Calculated properties

| Compound | Space group | System | Functional | Remark | Result | measured |
|---|---|---|---|---|---|---|
| Sr2Te3 | P-1, triclinic | - | PET-MAD-S 1.6 (machine-learned potential) | - | volume per atom 38 Å³/atom | - |
| IrGe | F-43m, cubic | - | HSE06 | - | electronic density of states near the Fermi level (within about 0.2 eV) 0.330 states/eV per atom; average vF 9.445 10⁵ m/s; Voigt–Reuss–Hill shear modulus 12.74 GPa; Hill-averaged Young's modulus 37.10 GPa; energy relative to the Pnma phase 611.9 meV per atom; Hill-averaged Poisson ratio 0.456 | - |
| Mn3P | Cmcm, orthorhombic | uniaxial [010] strain of -2.4% | PBEsol | - | electronic density of states near the Fermi level (within about 0.2 eV) 0.889 states/eV per atom; spin polarization near the Fermi level -20.44 %; largest single-site spin moment (m_max) 1.701 μB; elastic strain energy 6.551 meV per atom; uniaxial stress (tension positive) -7.781 GPa | - |
| Au2CdGeTe4 | I-42m, tetragonal | - | PET-OMat-S (machine-learned potential) | - | volume per atom 33 Å³/atom | - |
| chalcopyrite ZnSnP2 | I-42d, tetragonal | -1% (001) biaxial strain | PBEsol+D3(BJ) | - | calculated band gap 0.9 eV | ZnSnP2 (chalcopyrite, I-42d): band gap = 1.45 eV (300 K, direct, undoped) |
| Lu2Ge2O7 | P43212 | - | PBEsol | - | Voigt–Reuss–Hill shear modulus 64.49 GPa; Hill-averaged Young's modulus 169.4 GPa; single-crystal elastic constant C11 272.1 GPa; single-crystal elastic constant C12 90.51 GPa; single-crystal elastic constant C13 89.44 GPa | - |
| Ge2PbCl7F | Cm | on the lattice of Ge2SnCl7F | r2SCAN+rVV10 | - | electron effective mass 0.89 m_0 | - |
| Ta4V5 | I4/mmm, tetragonal | - | r2SCAN+D3(BJ) | doubtful: the cells may be in different spin or electronic states, so their differences needn't come from the stated change | electronic density of states near the Fermi level (within about 0.2 eV) 1.535 states/eV per atom | - |